{"formula": "(V_O + S) complex near the interface of a HfO₂/SiO₂ stack on a Si(001) substrate", "case": "depth 0.1 Å into a-SiO₂ above interface 1, the upper Si(001) face", "xc": "r²SCAN", "remark": "one site in one model; shallow levels aren't counted; includes a wider rearrangement of the stack", "stable charge across the gap of Si [e]": 0.00}